Computed values

Q: What does r2SCAN+rVV10 give for (1-ethyl-1,4-cyclohexadiene)(ethylbenzene)ruthenium adsorbed on a full inhibitor layer of butylphosphonic acid (bound by BuPO3H2 → PC4H10O3* + ½ H2; 5.6 per nm²), less one molecule per cell, on bare TiN(100) (1.78 nm² cell) (remark: its electronic state is in doubt)?
A: The shortest distance from the molecule's H to an inhibitor's H is 2.17 Å, the height of the precursor's Ru above the undisturbed layer's top heavy atom is 2.9 Å and the net Bader charge of the adsorbed molecule is 0.01 e.

Q: What does r2SCAN+rVV10 give for tetrakis(dimethylamido)hafnium adsorbed on a full inhibitor layer of 1,3-dimethylimidazol-2-ylidene (bound by IMe → C5H7N2* + ½ H2; 3.8 per nm²), less one molecule per cell, on clean Ru(0001) surface (A = 1.57 nm² per cell)?
A: The shortest distance from the molecule's H to an inhibitor's H is 2.08 Å, the height of the precursor's Hf above the undisturbed layer's top heavy atom is 2.0 Å and the net Bader charge of the adsorbed molecule is -0.04 e.

Task: estimate the r2SCAN+rVV10 result for bis(tert-butylimido)bis(dimethylamido)molybdenum adsorbed on a full inhibitor layer of ethanol (bound by EtOH → C2H5O* + ½ H2; 6.7 per nm²), less one molecule per cell, on clean W(110) surface (A = 1.48 nm² per cell) (remark: the reference layer relaxed to a lower form).
Answer: shortest distance from the molecule's H to an inhibitor's H 2.28 Å, height of the precursor's Mo above the undisturbed layer's top heavy atom 3.7 Å and net Bader charge of the adsorbed molecule 0.01 e

Task: estimate the r2SCAN+rVV10 result for tricarbonyl(trimethylenemethane)ruthenium adsorbed on a full inhibitor layer of butanethiol (bound by BuSH → C4H9S* + ½ H2; 6.1 per nm²), less one molecule per cell, on bare Cu(111) (1.48 nm² cell).
Answer: shortest distance from the molecule's H to an inhibitor's H 2.27 Å, height of the precursor's Ru above the undisturbed layer's top heavy atom 1.9 Å and net Bader charge of the adsorbed molecule -0.02 e